Computed values

Calculations on hexagonal Al3CuSn2Zr3 [P-62m] with DFT (LDA) (remark: doubtful: the average over energy may be far from the value at the Fermi level itself, and can even change the other way) yield a near-Fermi-level density of states (DOS, window half-width ≈ 0.2 eV) of 0.251 states/eV per atom. With WC, we obtain for rhombohedral CaPd2Sb [R-3m] a near-Fermi-level density of states (DOS, window half-width ≈ 0.2 eV) of 0.441 states/eV per atom and a Fermi-surface average of v_F of 6.277 10⁵ m/s. With DFT-PBEsol, we obtain for rhombohedral Ga2Na5 [R-3m] a near-Fermi-level density of states (DOS, window half-width ≈ 0.2 eV) of 0.487 states/eV per atom, a Voigt–Reuss–Hill shear modulus of 5.68 GPa, a VRH Young's modulus of 15.19 GPa, an elastic modulus C11 of 32.15 GPa, an elastic modulus C12 of 8.94 GPa and an elastic modulus C13 of 4.69 GPa. Calculations on rhombohedral NiSi2Sr [R3m] with WC yield a near-Fermi-level density of states (DOS, window half-width ≈ 0.2 eV) of 0.386 states/eV per atom and a Fermi-surface average of v_F of 4.270 10⁵ m/s. Calculations on tetragonal Au2CaSi2 [I4/mmm] with hybrid DFT (HSE06) yield a near-Fermi-level density of states (DOS, window half-width ≈ 0.2 eV) of 0.242 states/eV per atom. With DFT (LDA), we obtain for trigonal Ag3Te2 [P-3m1] a near-Fermi-level density of states (DOS, window half-width ≈ 0.2 eV) of 0.424 states/eV per atom. Calculations on cubic In2Rh [Fm-3m] with DFT-PBEsol yield a near-Fermi-level density of states (DOS, window half-width ≈ 0.2 eV) of 0.514 states/eV per atom, a Fermi-surface average of v_F of 8.492 10⁵ m/s, a Voigt–Reuss–Hill shear modulus of 31.54 GPa, a VRH Young's modulus of 86.26 GPa, an elastic modulus C11 of 150.0 GPa and an elastic modulus C12 of 87.55 GPa. With DFT (LDA), we obtain for hexagonal AsCTiW [P63mc] a near-Fermi-level density of states (DOS, window half-width ≈ 0.2 eV) of 0.429 states/eV per atom. With rev-vdW-DF2, we obtain for trigonal AsCdSb [P3m1] a near-Fermi-level density of states (DOS, window half-width ≈ 0.2 eV) of 0.399 states/eV per atom, a Fermi-surface average of v_F of 7.631 10⁵ m/s, a Voigt–Reuss–Hill shear modulus of 18.73 GPa, a VRH Young's modulus of 48.42 GPa, an elastic modulus C11 of 70.28 GPa and an elastic modulus C12 of 16.85 GPa. With mBEEF, we obtain for tetragonal Ag2Ga2Sr [I4/mmm] a near-Fermi-level density of states (DOS, window half-width ≈ 0.2 eV) of 0.417 states/eV per atom. Calculations on monoclinic AgAu4Hf [C2/m] with DFT-PBEsol (remark: doubtful: the cell's symmetry or starting geometry may have kept it from a lower structure) yield a near-Fermi-level density of states (DOS, window half-width ≈ 0.2 eV) of 0.514 states/eV per atom, an orientationally averaged unscreened plasma frequency of 5.271 eV and an orientation-averaged ρλ product of 11.56 10⁻¹⁶ Ω m². With HLE17, we obtain for CrB-type molybdenum monoboride a near-Fermi-level density of states (DOS, window half-width ≈ 0.2 eV) of 0.476 states/eV per atom and a Fermi-surface average of v_F of 5.383 10⁵ m/s.